PBEsol ΔSCF on r2SCAN+rVV10 geometries gives a surface Zn atom (bonded to 3 O, and to C of the adsorbate; 1.7 Å below the adsorbate-free surface's top heavy atom) beside reacted AlMe3 (split into C2H6Al (on O and Zn) and CH3 (on In)) on bare amorphous InGaZnO4 (coverage 0.86 per nm²) (remark: its lab check passed, but had no case like this; one small patch, and a learned potential made the glass; other products may be lower) a core-level Zn 2p3/2 binding-energy shift (relative to the substrate's own line) of 0.82 eV.